DFT results

PBEsol on rescaled r2SCAN geometries run on Al2Cu (I4/mcm), Cl_i diffusion (remark: not checked against measurements) finished: migration barrier for diffusion along [001] (without zero-point energy) = 0.83 eV, migration barrier for diffusion along [001] (with zero-point energy from r2SCAN) = 0.81 eV